Computed values

[r2SCAN meta-GGA] Ir1 La3 Sn1 (space group Pnma), (101) surface: surface energy = 0.75 J m⁻²
[r2SCAN meta-GGA] Al2 Be1 S4 (space group I-4), (101) surface (remark: may be polar): surface energy = 0.65 J m⁻²
[r2SCAN meta-GGA] LuZnAsO (space group P4/nmm), (001) surface: surface energy = 0.74 J m⁻²
[r2SCAN meta-GGA] Li5Mg2Ag5 (space group C2/m), (30-1) surface: surface energy = 0.76 J m⁻²
[r2SCAN+rVV10] In1 Ni1 Sb1 (space group F-43m), (331) surface, NSP calculation: surface energy = 0.91 J m⁻²
[r2SCAN meta-GGA] Ca4 F6 O1 (space group P4_2/nmc), (100) surface: surface energy = 0.77 J m⁻²
[r2SCAN meta-GGA] Al1 Fe6 Ga2 (space group C2/m), (10-2) surface: surface energy = 2.09 J m⁻²
[r2SCAN+rVV10] Ba3SrCa2W2O12 (space group P1), (112) surface: surface energy = 1.23 J m⁻²
[r2SCAN meta-GGA] Ba4Ta25O40 (space group P2/m), (001) surface: surface energy = 0.81 J m⁻²
[r2SCAN meta-GGA] Fe2 Pt1 (space group I4/mmm), (102) surface: surface energy = 1.94 J m⁻²
[r2SCAN meta-GGA] In10 Mg1 O16 (space group R3m), (11-20) surface: surface energy = 1.26 J m⁻²
[r2SCAN meta-GGA] Ge1 Si2 Ti5 (space group I4/mcm), (112) surface: surface energy = 2.06 J m⁻²
[r2SCAN meta-GGA] Cd1 O2 Rb2 (space group Pbcn), (001) surface (remark: perhaps lowered by a distortion): surface energy = 0.42 J m⁻²
[r2SCAN meta-GGA] Y3Ge6N11 (space group P4bm), (211) surface (remark: may be polar): surface energy = 1.69 J m⁻²
[r2SCAN meta-GGA] Ba4 Bi3 O12 Sr1 (space group Im-3m), (310) surface: surface energy = 0.74 J m⁻²
[r2SCAN meta-GGA] Heusler Co2FeGe (space group Fm-3m), (110) surface: surface energy = 1.99 J m⁻²